Na2K3Br5 (C2/m) | r2SCAN | average distance from the K site to its 6 nearest neighbors: 3.249 Å
K2S4SnTh (P2/m, No. 10) | HSE06 | average distance from the K site to its 6 nearest neighbors: 3.249 Å
FH4K5 (C2/m, No. 12) | HSE06 | average distance from the K site to its 6 nearest neighbors: 2.800 Å